Simulation summary

Task: estimate the r2SCAN result for the (100) facet of U2Ir2Sn intermetallic in P4/mbm (half a plane of Sn termination above Ir).
Answer: outer atoms move out from slab middle (Sn) -0.15 Å

Q: What does r2SCAN+rVV10 with HSE06 band edges give for the Te vacancy in BaMgTe2 (barium magnesium telluride) in Pnma (Wyckoff position 4c at (0.13, 0.25, 0.75), growth conditions giving the defect its lowest formation energy)?
A: The formation energy with Fermi level in mid gap is 0.50 eV.

Q: What does r2SCAN+U give for the (310) facet of NbVO4 (niobium vanadium oxide) in I41md (2 O termination above 2 O, NbV and 2 O, from the bulk band edges)?
A: The ionization energy is 6.07 eV.

Q: What does r2SCAN+rVV10 with HSE06 band edges give for the Fe interstitial in 2H-MoS2 in P63/mmc (optimal growth conditions for forming the defect)?
A: The formation energy with Fermi level at valence band top (charge +2) is 0.82 eV, the formation energy with Fermi level at valence band top (charge +1) is 0.93 eV, the formation energy with Fermi level at valence band top (charge 0) is 1.76 eV, the formation energy with Fermi level at valence band top (charge -1) is 3.03 eV and the formation energy with Fermi level at valence band top (charge -2) is 4.41 eV.

Task: estimate the r2SCAN with HSE06 band edges result for a Si-for-Sb substitution in Al3Sr3Ge2SbO14 in P321 (remark: further charges may be stable).
Answer: unpaired electrons (charge 0) 1 and unpaired electrons (charge -1) 0.00

Task: estimate the r2SCAN with HSE06 band edges result for the Sn vacancy in inverse spinel SnZn2O4 in P4122 (optimal growth conditions for forming the defect) (remark: further charges may be stable).
Answer: formation energy with Fermi level at valence band top (charge -3) 12.59 eV and formation energy with Fermi level at valence band top (charge -4) 15.55 eV

Q: What does r2SCAN with HSE06 band edges give for the H interstitial in BaSb2B2O7 in R32 (optimal growth conditions for forming the defect)?
A: The formation energy with Fermi level at valence band top (charge +1) is -1.12 eV and the formation energy with Fermi level at valence band top (charge -1) is 4.87 eV.

Task: estimate the r2SCAN+rVV10 with HSE06 band edges result for Cr on Te's site in TeO2 in C2/c (in the growth that favours it most).
Answer: formation energy with Fermi level in mid gap 2.24 eV

Task: estimate the r2SCAN+rVV10 with HSE06 band edges result for a F-for-Te substitution in SnTe (tin telluride) in Pnma (optimal growth conditions for forming the defect).
Answer: formation energy with Fermi level at valence band top (charge +1) 0.79 eV, formation energy with Fermi level at valence band top (charge 0) 1.25 eV and formation energy with Fermi level at valence band top (charge -1) 1.79 eV

Task: estimate the r2SCAN with HSE06 band edges result for a Cl-for-O substitution in TeSeO4 in Cc (Wyckoff site 4a, (x, y, z) = (0.5, 0.25, 0.82), atomic chemical potentials minimizing the defect formation energy).
Answer: formation energy with Fermi level at valence band top (charge +1) -0.38 eV, formation energy with Fermi level at valence band top (charge 0) 2.11 eV and formation energy with Fermi level at valence band top (charge -1) 4.07 eV

Q: What does HSE06 give for a (201)-oriented monoclinic Cu2SiS3 surface (Cu (out of CuS) termination above S (out of SiS), Cu, CuS and SiS, from the bulk band edges)?
A: The ionization energy is 5.56 eV.

Task: estimate the r2SCAN+rVV10 result for the (10-11) facet of CaZn2Sb2 (calcium zinc antimonide) in P-3m1 (Zn termination above Sb).
Answer: tensile surface stress averaged over directions 0.3 N/m

Q: What does HSE06 give for the Sc vacancy complexed with an Al-for-Sc substitution in C-type Sc2O3 (remark: the host may rearrange around Al_Sc–v_Sc(+2); the host may rearrange around v_Sc(+2); a lower state of v_Sc(+2) may be missing)?
A: The binding energy (positive if they attract) (Fermi level at the host's own trapped hole's level) is 0.31 eV.

Task: estimate the HSE06 result for a (001)-oriented SrMnSe2O6 surface in P21/c (MnSeO termination above half a plane of O, half a plane of O and O, from the bulk band edges).
Answer: electron affinity 1.05 eV

Q: What does HSE06 give for the As vacancy complexed with a Be-for-Ga substitution in CuAu-I ordered GaInAs2 (alloy in an ordered configuration) (remark: shallow levels aren't counted)?
A: The highest stable charge is 2 e and the lowest stable charge is 0 e.

Task: estimate the r2SCAN result for a (110)-oriented Rb3TaO8 surface in I-42m (half a plane of Rb termination above O).
Answer: outer atoms move out from slab middle (Rb) -0.24 Å

Q: What does r2SCAN give for the (101) surface of Zr5AlPb2 in I4/mcm (ending in Zr over Pb)?
A: The tensile surface stress averaged over directions is 1.1 N/m.

Task: estimate the r2SCAN+U result for a chemically disordered alloy of GdSc0.375Ti0.625O3 in Pnma.
Answer: mixing energy 3.8 meV/atom, interaction parameter 0.082 eV per shared site, net spin moment 1.28 μB/atom, density 6.91 g/cm³ and volume above Vegard's law 0.0 %

Task: estimate the r2SCAN+rVV10 result for the (011) facet of Ba2ZnAs2 (barium zinc arsenide) in Ibam (As termination above Ba).
Answer: surface energy 0.68 J/m²

Task: estimate the r2SCAN with HSE06 band edges result for C on O's site in La2AgP2O in C2/m (in the growth that favours it most) (remark: further charges may be stable).
Answer: formation energy with Fermi level in mid gap 3.56 eV

Task: estimate the HSE06 result for a (1-11)-oriented Cs2Al2O9P2 surface in P-1 (O termination above O and AlO, from the bulk band edges).
Answer: electron affinity 1.62 eV

Task: estimate the r2SCAN result for the (31-1) surface of Na6ZnSn2 in C2/m (ending in Sn over Na).
Answer: work function 3.24 eV

Task: estimate the r2SCAN result for the (0001) facet of Ti6O (titanium oxide) in P-31c (half a plane of O termination above 3 Ti).
Answer: surface energy 2.13 J/m²

Task: estimate the r2SCAN result for the (011) surface of GaIrS in Pmn21 (ending in half a plane of Ga over S, from the bulk band edges).
Answer: ionization energy 4.94 eV

Task: estimate the r2SCAN with HSE06 band edges result for Hf on Cu's site in Cu2HfSe3 in C2/m (site 4i at 0.04 0 0.16, in the growth that favours it most) (remark: further charges may be stable).
Answer: formation energy with Fermi level at valence band top (charge +3) 1.48 eV, formation energy with Fermi level at valence band top (charge +2) 1.99 eV and formation energy with Fermi level at valence band top (charge +1) 2.80 eV

Q: What does r2SCAN+rVV10 give for a (001)-oriented C2H2AgClN2S2 surface in P212121 (S termination above Ag, from the bulk band edges)?
A: The electron affinity is 3.40 eV.

Q: What does HSE06 give for Li migration by the interstitial mechanism in GaSb (zinc-blende, charge +1)?
A: The migration barrier (in all three dimensions) is 0.40 eV.

Task: estimate the HSE06 result for the (10-10) facet of CaZn7O8 (calcium zinc oxide) in P3m1 (CaZnO2 termination above Zn2O2, from the bulk band edges).
Answer: electron affinity 2.20 eV

Task: estimate the HSE06 result for Mg on Cu's site in 2H-CuScO2 in P63/mmc.
Answer: transition level above valence band (+1/0) 2.64 eV, transition level below conduction band (+1/0) 1.03 eV, transition level above valence band (0/-1) 2.75 eV and transition level below conduction band (0/-1) 0.92 eV

Q: What does r2SCAN+rVV10 give for WSeS in P-3m1?
A: The formation energy is -0.75 eV per atom.

Q: What does r2SCAN give for a (100)-oriented FeOSe surface in P21/c (Se termination above Fe)?
A: The tensile surface stress averaged over directions is 2.5 N/m.

Q: What does r2SCAN+rVV10 with HSE06 band edges give for F on S's site in HfP2S6 in Fdd2 (site 16b at 0.01 0.27 0.33)?
A: The transition level above valence band (0/-1) is 1.35 eV and the transition level below conduction band (0/-1) is 1.89 eV.